Compound & Symmetry & Case & Theory & Remark & Result \\
\hline
titanium nitride (TiN) & Fm$\bar{3}$m & free-standing [110] nanowire (d = 0.98 nm), 24 atoms/cell, cell formula Ti$_{12}$N$_{12}$ & RPBE on rescaled r2SCAN geometries & a lower magnetic state may have been missed & maximum atomic magnetic moment 0.61 Bohr magnetons; min. on-site moment μ$_{min}$ (negative if antiparallel to μ$_{max}$) -0.61 Bohr magnetons; Σμ_i over all atoms in the 24-atom cell 0.01 Bohr magnetons \\
otherwise H-terminated 4H-SiC(0001) with bilayer steps & - & reaction H2(g) + Cl* → H* + HCl(g) (exchange with a surface group; the two bonds swap partners) at a surface C atom at a step's edge, H on an adjacent C, 2.62 nm² surface cell & rev-vdW-DF2//r2SCAN+rVV10 & not checked against measurements & adsorption energy before reaction (negative if bound) -0.06 eV \\
interstitial O in amorphous In-Ga-Zn-O with an In:Ga:Zn atomic ratio of 2:1:1 & - & at a site where it rests at charge 0 as a peroxide ion, with O bonded to Zn at 2.06 Å, In at 2.18 Å, In at 2.40 Å, and O bonded to In at 2.16 Å, In at 2.19 Å, Zn at 2.28 Å & HISS & a learned potential made the glass; not checked against measurements, and a related check on crystals missed; a single hole may be bound too weakly; one site in one model & defect correlation energy U_eff -0.70 eV \\
polar o-ZrO$_2$ with 6.25% of the cations replaced by Ga and 1.56% of the O sites left vacant as compensation & - & (001) film, -2% biaxial strain, Zr$_{30}$Ga$_2$O$_{63}$ SQS cell, single domain, axis 1 = long axis, axis 3 ∥ P (fluorite reference) & DFT (r2SCAN) & not checked against measurements & elastic constant C$_{11}$ 378 GPa; elastic constant C$_{22}$ 396 GPa; elastic constant C$_{33}$ 416 GPa; elastic constant C$_{23}$ 149 GPa; elastic constant C$_{13}$ 115 GPa; elastic constant C$_{12}$ 176 GPa \\
Co(0001) with a single adatom & - & reaction Co* + 2 H(Me2amd)(g) → Co(Me2amd)2(g) + H2(g) (Me2amd = N,N'-dimethylacetamidinate) at the added Co atom (originally bonded to 3 Co), 1.31 nm² slab cell & RPBE//r2SCAN+rVV10 & not checked against measurements; another spin state is close in energy & overall energy of reaction per atom etched 0.75 eV \\
titanium-doped Hf$_{0.5}$Zr$_{0.5}$O$_2$, orthorhombic, space group Pbcn (No. 60), 6.25% cation-site doping & - & coherent with the (111) plane of the polar phase at +3% biaxial strain, in its own most stable orientation, one SQS supercell (Hf$_{15}$Zr$_{15}$Ti$_2$O$_{64}$) & r2SCAN+rVV10 & - & mean Ti charge state from Bader partitioning, positive for electron loss 2.37 e; mean Hf charge state from Bader partitioning, positive for electron loss 2.74 e; mean Zr charge state from Bader partitioning, positive for electron loss 2.70 e; mean O charge state from Bader partitioning, positive for electron loss -1.35 e \\
chlorinated ($\bar{1}$11)-oriented slab of monoclinic HfO$_2$ with 9.2 × 10¹⁴ chlorine atoms per cm² & - & reaction HfI3* + Cl* + HI(g) → HfI4* + HCl(g) at a top Hf atom (originally bonded to 4 O and 3 Cl), 1.31 nm² slab cell & HSE06-D3(BJ)//r2SCAN+rVV10 & not checked against measurements; includes the strain of a crowded layer; may include a rearrangement of the surface & energy change on ligand uptake 0.01 eV \\
nickel disilicide (NiSi$_2$) & Fm$\bar{3}$m & free-standing [110] nanowire (d = 0.81 nm), 15 atoms/cell, cell formula Ni$_5$Si$_{10}$ & DFT (r2SCAN) & not checked against measurements; magnetic here, unlike the bulk, perhaps spuriously & excess energy with respect to bulk at 0 K 0.664 eV per atom; effective surface energy γ$_{eff}$ at 0 K (excess energy per nominal area) 1.65 J/m2 \\
breithauptite (nickel antimonide) & P6$_3$/mmc & r2SCAN-optimized geometry & r2SCAN + Boltzmann transport with a constant relaxation time & this method missed its lab check on Hall coefficients for a constant mean free path; the mean Hall coefficient's sign depends on the scattering that is assumed & ordinary R$_H$ at 295 K (H ∥ a, low-field limit, negative if electron-like) 0.814 ×10⁻¹⁰ m³/C; initial slope dρ_H/dB of the ordinary Hall resistivity at 295 K for B ∥ c (negative if electron-like) -0.705 ×10⁻¹⁰ m³/C; orientationally averaged weak-field ordinary Hall coefficient at 295 K 0.308 ×10⁻¹⁰ m³/C \\
non-crystalline In–Ga–Zn oxide with [In]:[Ga]:[Zn] = 3:1:1 & - & Ga atom (bonded to 4 O at 1.83 to 1.88 Å), undefected host, quenched structure no. 3 & r2SCAN with semicore states & such values missed their lab check; a learned potential made the glass & NQCC C_Q for Ga-71 13.5 MHz \\
the gas-phase dissociative ionization e⁻ + GaF2I → GaFI⁺ + F + 2 e⁻ & - & - & PBE0-D3(BJ)//ωB97X-D3(BJ) & not checked against measurements & reaction threshold energy from thermochemistry at 0 K 13.06 eV \\
a-Si$_3$N$_4$ with an areal density of 4.3 per nm² for NH$_2$ and 4.3 per nm² for NH & - & Mo(C6H6)2 adsorbed on a full inhibitor layer of acetic acid (bound by AcOH + NH2* → C2H3O2* + NH3; 4.3 per nm²), in-plane cell area 1.16 nm² & transition-state theory on r2SCAN+rVV10 & not checked against measurements; a structure isn't fully relaxed; one patch of a glass that a learned potential made; the slab has a lower form; with estimated vibrations & Arrhenius activation energy E$_a$,des for desorption of the intact molecule, T = 250 °C 0.63 eV; log10(ν$_{des}$ / s⁻¹) for desorption of the intact molecule at 250 °C 16.4; log10 of the molecular desorption rate constant in s⁻¹ at 150 °C 8.9; log10 of the molecular desorption rate constant in s⁻¹ at 250 °C 10.4; log10 of the molecular desorption rate constant in s⁻¹ at 350 °C 11.3 \\
ordered Hf$_{0.5}$Zr$_{0.5}$O$_2$ & P$\bar{1}$ & interstitial Li atom, atomically ordered alloy & DFT (r2SCAN) & a lower state may be missing & no. of unpaired e⁻ (charge +1) 0.0; no. of unpaired e⁻ (charge 0) 1 \\
diamond cubic Si & Fd-3m & interstitial Zr, charge 0, spin 1, about C3v symmetry, nucleus: Si with 4 Si at 2.31 to 2.49 Å and 1 Zr at 2.48 Å, 2.48 Å from the atom with the most spin & r2SCAN on HSE06 geometries & the ground state is unsure; not fully relaxed & Voronoi atomic spin population ρ 0.035 electrons \\
hydroxylated m-ZrO$_2$($\bar{1}$11), bridging OH coverage 4.5 nm⁻² & - & bis(2,4-dimethylpentadienyl)ruthenium adsorbed, in-plane cell area 1.33 nm² & transition-state theory on r2SCAN+rVV10 & not checked against measurements & Arrhenius activation energy E$_a$,des for desorption of the intact molecule, T = 250 °C 1.00 eV; log10(ν$_{des}$ / s⁻¹) for desorption of the intact molecule at 250 °C 17.6; log10 of the molecular desorption rate constant in s⁻¹ at 150 °C 5.7; log10 of the molecular desorption rate constant in s⁻¹ at 250 °C 8.0; log10 of the molecular desorption rate constant in s⁻¹ at 350 °C 9.5; log10 of the molecular desorption rate constant in s⁻¹ at 450 °C 10.6 \\
C DB backed by three Si atoms near the interface of SiO$_2$ with the polar faces of 4H-SiC, interface model 4 & - & 0.8 Å into the 4H-SiC from interface 2, the C face, (000-1), of 4H-SiC against SiO2, total charge 0, reaction: C• + H2 → C-H + H & HISS & one path at one site in one model; the reactants have a lower arrangement; the same calculation in HSE06 missed its lab check & forward barrier height 0.22 eV \\
non-crystalline In-Ga oxide of metal composition In:Ga = 1:2 & - & O atom (bonded to 1 In and 2 Ga; 3.73 Å from the defect) at an O vacancy (charge 0; the missing O was bonded to 2 In and 2 Ga; nearest metals Ga at 1.8 Å, In at 1.8 Å, Ga at 2.2 Å, In at 2.8 Å and Ga at 3.5 Å) & DFT (r2SCAN) & not checked against measurements; a learned potential made the glass; includes a lasting rearrangement of the glass; with the core hole its sign may differ & O 1s binding energy shift in the initial-state approximation, relative to the O mean in the pristine film 0.09 eV; initial-state contribution to the O 1s binding energy shift, referenced to the same atom with no defect present -0.33 eV \\
gas-phase dissociative ionization e⁻ + BMe2(AsH3) → BMe(AsH3)⁺ + CH3 + 2 e⁻ & - & - & ωB97M-V//ωB97X-D3(BJ) & not checked against measurements; the neutral has a lower form & reaction threshold energy from thermochemistry at 0 K 10.11 eV \\
bare W(110) & - & reaction Mo(NtBu)2(NMe2)2 → C12H29MoN4* + H* (by C-H scission; Mo(NtBu)2(NMe2)2 = bis(tert-butylimido)bis(dimethylamido)molybdenum), 1.48 nm² cell & rev-vdW-DF2//r2SCAN+rVV10 & not checked against measurements & reaction energy from the separated reactants to the adsorbed products, with the surface annealed -5.70 eV \\
Ge-Si bond breaking by OH⁻(aq) in SiGe modeled as a GeH(SiH$_3$)F-SiH$_3$ cluster & - & 3 additional explicit water molecules, 1 M etchant, associative mechanism & PBE0-D3(BJ)/SMD//B3LYP-D4 & this method missed its lab check & complexation free energy at 25 °C (reactant complex minus separated reactants) 33.9 kJ/mol; G(first intermediate, adduct) − G(separated reactants) at 25 °C -2.4 kJ/mol; Gibbs free energy of the second intermediate (bond cleaved, new group on the central atom) relative to the separated reactants at 25 °C 89.9 kJ/mol; ΔG‡ for H transfer via TS3 measured from the separated reactants at 25 °C 94.0 kJ/mol; ΔG of the product complex vs. separated reactants (25 °C) -8.4 kJ/mol \\
the gas-phase reaction Ga(mmp)3 → Ga(mmp)2 + mmp & - & mmp: 1-methoxy-2-methyl-2-propoxo & a collision-limit estimate on ωB97M(2)//PBE0-D3(BJ) & not checked against measurements & maximum possible log10 k∞ at 200 °C, k∞ in s⁻¹ -23.8; maximum possible log10 k∞ at 300 °C, k∞ in s⁻¹ -15.8; maximum possible log10 k∞ at 400 °C, k∞ in s⁻¹ -10.2 \\
gas-phase reaction GeMe3Et → GeHMe3 + C2H4 & - & - & r2SCAN-D4//PBE0-D3(BJ) & not checked against measurements & heat of reaction at 298 K (ΔH, negative if exothermic) 119.8 kJ/mol \\
gaseous In(SH)2 & - & name: bis(sulfanyl)indium & binary-encounter-Bethe (BEB) theory on Hartree-Fock orbitals with an ωB97M-V threshold & not checked against measurements & total ionisation cross section σ$_{ion}$ for 70 eV electrons 12.1 Å²; total ionisation cross section σ$_{ion}$ for 100 eV electrons 11.4 Å²; total ionisation cross section σ$_{ion}$ for 200 eV electrons 8.78 Å²; total ionisation cross section σ$_{ion}$ for 500 eV electrons 5.12 Å²; total ionisation cross section σ$_{ion}$ for 1000 eV electrons 3.11 Å² \\
initially bare Al(111), after adsorbing 1.2 S per nm² & - & removal of one surface atom as Al(g), 0.83 nm² cell & rev-vdW-DF2//r2SCAN+rVV10 & not checked against measurements; an upper bound & ΔE$_{removal}$ at the most favorable site found, with any ligands drawn from the surface 3.96 eV \\
wurtzite aluminum nitride & P6$_3$mc & interstitial H atom, charge 0, spin 1/2, about C3v symmetry, nucleus: Al with 4 N at 1.88 to 1.90 Å, 3.96 Å from the atom with the most spin, mean of 3 alike & DD-PBE0 on HSE06 geometries & this charge is never the stable one & ²⁷Al quadrupolar coupling constant 1.76 MHz; Voronoi atomic spin population ρ 0.012 electrons \\
zinc-blende SiGe & F-43m & vacancy of Si next to interstitial H, an ordered alloy, charge 0, Cs symmetry, local vibrational mode: the highest of 3, mainly a stretch of Ge-H & DFT (r2SCAN) & - & mode kinetic energy fraction on the defect H 0.99; angle between ⟨111⟩ and the displacement of the defect H atom 2 ° \\
zinc blende GaN with Mg on 4.17% of the cation sites and Ti on 4.17% of the cation sites & - & stress-free, one quasi-random Ga44Mg2Ti2N48 cell & r2SCAN+rVV10 & - & effective coordination number of Ga 4.0; mean interatomic distance from Ga to its bonded neighbors 1.945 angstrom; effective coordination number of Ti 4.0; mean interatomic distance from Ti to its bonded neighbors 1.923 angstrom; effective coordination number of Mg 4.0; mean interatomic distance from Mg to its bonded neighbors 2.033 angstrom \\
bond scission of adsorbed CH$_3$N(CH$_2$)CH$_2$O that gives CH$_3$N(CH$_2$)CH$_2$* and O* on copper (111) & - & - & RPBE//rev-vdW-DF2 & not checked against measurements & energy of reaction with all species adsorbed separately 0.61 eV \\
Ga$_2$O$_3$ in the amorphous phase & - & O atom (bonded to 4 Ga at 2.00 to 2.05 Å), undefected host, quenched structure no. 4 & HSE06 on r2SCAN geometries & such values missed their lab check; a learned potential made the glass & C_Q(¹⁷O) -1.18 MHz \\
dissociation of adsorbed SiF$_2$I into SiF$_2$* and I* on Si-terminated NbSi$_2$(10$\bar{1}$2) & - & - & RPBE//rev-vdW-DF2 & not checked against measurements & energy of reaction with all species adsorbed separately -0.40 eV \\
MoCl$_3$I···SiH$_2$ClI product complex formed by gas-phase ligand exchange between MoCl$_4$ and SiH$_2$I$_2$ & - & spin multiplicity 3 & PW6B95-D3(BJ)//ωB97X-D3(BJ) & not checked against measurements & 298 K enthalpy referenced to the isolated reactants -37.9 kJ/mol \\
an adlayer of NH2 on Ru(10-11) & - & 0.93 nm² cell & optB88-vdW//rev-vdW-DF2 & - & average formation energy per adsorbate with respect to NH$_3$ and H$_2$ gases, 1.1 adsorbates/nm² -1.02 eV; average formation energy per adsorbate with respect to NH$_3$ and H$_2$ gases, 4.3 adsorbates/nm² -0.98 eV; average formation energy per adsorbate with respect to NH$_3$ and H$_2$ gases, 7.6 adsorbates/nm² -0.82 eV; average formation energy per adsorbate with respect to NH$_3$ and H$_2$ gases, 9.7 adsorbates/nm² -0.75 eV; average formation energy per adsorbate with respect to NH$_3$ and H$_2$ gases, 10.8 adsorbates/nm² -0.61 eV; average formation energy per adsorbate with respect to NH$_3$ and H$_2$ gases, 11.9 adsorbates/nm² -0.45 eV \\